Calculated properties

Ti4AlSnC2 [P-6m2], (11-20) surface, 7.7 Å film | DFT (r2SCAN) | vacuum work function 3.5 eV
Co$_4$Ga$_3$Sn [R$\bar{3}$m, #166] | PBEsol+DMFT | largest paramagnetic-state d-shell local moment at long times 0.349 Bohr magnetons | largest equal-time local magnetic moment of any d shell 1.383 Bohr magnetons
Ta$_2$VCr [P4/mmm, #123] | LDA (VWN) | near-Fermi-level density of states (DOS, window half-width ≈ 0.4 eV) 1.335 states/eV per atom
ZrTi$_2$WC$_4$ [C2/m, #12] | PET-OMat-S (machine-learned potential) | ΔE$_f$ -0.7 eV atom⁻¹
Sr$_4$In$_2$Ga [R$\bar{3}$m, #166] | DFT (PBEsol) | softest optical mode frequency at q = 0 (negative if unstable) 53.81 cm⁻¹
PdNi2InSb [P3m1], neutral In-on-Pd antisite, 30-atom cell, from the pure elements | hybrid DFT (HSE06) (remark: doubtful: it includes the strain energy of another functional's geometry) | ΔE$_f$ 0.5 eV
Ti$_2$InN [R3m, #160], (11$\bar{2}$0) face, 7.6 Å film | hybrid DFT (HSE06) | vacuum work function 3.4 eV
Au$_2$Al, film, in (001) orientation,, about 11 Å thick, with Ag for the outermost Au | WC | vacuum work function 4.1 eV
Ti$_2$VPd$_8$ [C2/m, #12] | OFR2 | near-Fermi-level density of states (DOS, window half-width ≈ 0.4 eV) 0.706 states/eV per atom
4Ha-TaSe$_2$ | r2SCAN+SOC | near-Fermi-level density of states (DOS, window half-width ≈ 0.4 eV) 0.600 states/eV per atom
CuInGaTe4 [P222] | hybrid DFT (HSE06) | near-Fermi-level density of states (DOS, window half-width ≈ 0.4 eV) 0.441 states/eV per atom
Mg$_5$In [R32, #155], (10$\bar{1}$0) face, 4.7 Å film | DFT (PBEsol) | E$_{surf}$ 0.8 J m⁻²
MnCo$_2$Al$_3$ [P4/mmm, #123] | PET-OMat-S (machine-learned potential) | atomic volume 12 Å3/atom
KAuCl2 [C2/m], (010) surface, 14.8 Å film | DFT (r2SCAN) | mean NN distance 2.478 Å | vertical distance between the film's topmost and bottommost nuclei 12.09 Å | minimum atomic pair distance r$_{min}$ 2.272 Å
Sb$_2$SeTe$_2$ [P2$_1$/m, #11], atomically thin sheet, 3 layers | HSE06+D3 | energy of cleavage 0.3 J m⁻²
RuNiSi [Pnma, #62] | r2SCAN+rVV10 | atomic volume 12 Å3/atom